Compound  Symmetry  Case  Theory  Remark  Work function φ [eV]  experiment
ε1-copper germanide  Pmmn  (001) surface, 4.5 Å thick film  vdW-DF3-opt1  -  4.88  Cu3Ge (ε1, orthorhombic, Pmmn): work function = 4.47 eV (film, epitaxial on c-plane sapphire, average, calibrated against HOPG, KPFM)
Ti5In4Al  P4/mmm  (110) surface, 8.3 Å thick film  r2SCAN+rVV10  -  4.21  -
L10 AuCu  P4/mmm  (101) surface, 15.5 Å film  DFT (PBEsol)  -  5.11  -
MgAl2B6  P6/mmm  (10-10) surface, 18.2 Å thick film  MS-B86bl  -  4.90  -
iridium monoboride (IrB)  Cmcm  (100) surface, 10.1 Å thick film  DFT-LDA  -  5.31  -
TiTa2Nb2  C2/m  (110) surface, 13.0 Å film  r2SCAN+SOC  -  3.99  -
Fe3Ir  -  (100) film, ~8 Å thick ({0001} of the parent hexagonal lattice)  HISS  doubtful  4.79  -
IrGaGe2  Cmcm  (110) surface, 7.1 Å thick film  DFT (PBEsol)  -  4.47  -